Computed values

CoIr intermetallic in Cm / DFT-r2SCAN / total magnetic moment per atom: 1.20 μB per atom
V3RuIr6 in P21/m / DFT-r2SCAN / N_3d(E_F) of V in states/(eV·V atom): 0.67 / N_4d(E_F) of Ru in states/(eV·Ru atom): 0.67 / N_5d(E_F) of Ir in states/(eV·Ir atom): 0.37
silver rhodium fluoride Ag5Rh2F12 in C2/m / DFT-r2SCAN / total magnetic moment per atom: 0.00 μB per atom
bismuth copper aluminum sulfide Bi2CuAlS5 in Cmc21 / DFT-r2SCAN / hole mass along the a-axis: 0.43 m_e / hole effective mass along the c axis: 1.5 m_e / hole effective mass along the b axis: 34 m_e
copper manganese oxide CuMn2O5 in C2/c / r2SCAN+U / m(Cu): -0.65 μB / m(Mn): 2.57 μB
NiIr3 in Imm2 / DFT-r2SCAN (remark: metallic, and in good metals electrons carry most of the heat) / B/G: 2.33 / compressional wave velocity: 5.11 km s⁻¹ / shear wave velocity: 2.67 km s⁻¹ / mean acoustic wave velocity: 2.98 km s⁻¹ / Debye temp.: 373 K / amorphous limit of the lattice thermal conductivity: 1.0 W m⁻¹ K⁻¹
BaNi2In2 intermetallic in C2/m / DFT-r2SCAN / colour parameter L*: 79 / a* (CIELAB colour): 0.00 / CIE b*: 9 / C* value in CIELAB color space: 9
Y3Mg3Cu2Ag intermetallic in P-62m / DFT-r2SCAN / Mg–Ag nearest-neighbor distance: 2.76 Å / Mg–Cu nearest-neighbor distance: 2.87 Å / Y–Cu nearest-neighbor distance: 3.04 Å